{"compound": "orthorhombic Au6Ag5Ge", "space_group": "Immm, #71", "system": "(001) surface, thickness t = 6.1 Å", "method": "DFT (r2SCAN)", "work function Φ [eV]": 4.7}
{"compound": "orthorhombic Ca3SO5", "space_group": "Imm2, #44", "method": "DFT (r2SCAN)", "compression modulus [GPa]": 77}
{"compound": "monoclinic ordered Hg0.4Zn0.6Te", "space_group": "Cm, #8", "system": "point defect Al_Hg (site 1 of 2), on 1 of 6 sublattice sites", "method": "DFT (r2SCAN)", "a-axis length [Å]": 7.750, "lattice parameter b [Å]": 4.447, "unit-cell parameter c [Å]": 18.26, "average distance from the dopant site to its 4 nearest neighbors [Å]": 2.638, "atomic volume change ΔΩ/Ω_0 [%]": -0.163}
{"compound": "orthorhombic ordered In0.6Ga0.4N", "space_group": "Imm2, #44", "system": "point defect Va_Ga^0, 30-atom host supercell, chemical potentials taken from the elemental phases", "method": "DFT-PBEsol", "E_f [eV]": 7.6}
{"compound": "monoclinic Mn2As2O7", "space_group": "C2/m, #12", "system": "(110) surface, thickness t = 10.4 Å", "method": "HSE12", "remark": "not the ground state", "magnetic moment [μ_B/atom]": 0.9}
{"compound": "Zr4InSiC2", "space_group": "P-6m2", "system": "neutral C interstitial, 32-atom cell", "method": "DFT (r2SCAN)", "greatest distance moved by any host atom [Å]": 0.061}
{"compound": "rhombohedral LaScO3", "space_group": "R-3c, #167", "method": "hybrid DFT (HSE06)", "formation energy per atom [eV/atom]": -3.7}
{"compound": "Rb3NbSeSTe2", "space_group": "Cm", "method": "PET-OMat-S (machine-learned potential)", "compression modulus [GPa]": 12}
{"compound": "tetragonal Ni2AuSn", "space_group": "I4/mmm, #139", "system": "point defect In_Sn, on 1 of 8 sublattice sites", "method": "SG4", "remark": "doubtful: it includes the strain energy of another functional's geometry", "substitutional energy [eV]": 0.1}
{"compound": "cubic AuCuSi", "space_group": "F-43m, #216", "method": "vdW-DF3-opt1", "compression modulus [GPa]": 132}
{"compound": "rhombohedral LiBa3SrBi3O12", "space_group": "R-3m, #166", "method": "DFT-PBEsol", "volume [Å³ per atom]": 15}
{"compound": "tetragonal RhPdGa", "space_group": "I4mm, #107", "system": "(100) surface, thickness t = 11.6 Å", "method": "hybrid DFT (HSE06)", "density of states within about 0.2 eV of the Fermi energy [states/eV per atom]": 0.428}